transition-state theory on optB88-vdW//r²SCAN+rVV10 (no better than guessing on published processes) predicts that the initial uptake of tetrakis(dimethylamido)hafnium after the inhibitor (dimethylamino)trimethylsilane (100 Pa; a full layer wherever it stays) on clean Pt(111) vs. amorphous HfO₂ with 6.7 OH/nm² (precursor at 10 Pa) (remark: r2SCAN+rVV10 missed its lab check on sticking probabilities; first steps on ideal surfaces, not a film's selectivity; one patch of a glass that a learned potential made; the limits are for a further step that takes 1 s or no time; this approach missed its lab check on selectivity; uptake on HfO2 is rough; uptake on Pt(111) is rough) has a lower limit of log10 r_uptake(Pt(111)) − log10 r_uptake(HfO₂) at 150 °C of -7.1, a lower limit of log10 r_uptake(Pt(111)) − log10 r_uptake(HfO₂) at 250 °C of -5.5, an upper bound of log_10(r_Pt(111)/r_HfO₂), r = uptake rate, at 150 °C of 5.8 and an upper bound of log_10(r_Pt(111)/r_HfO₂), r = uptake rate, at 250 °C of 4.7.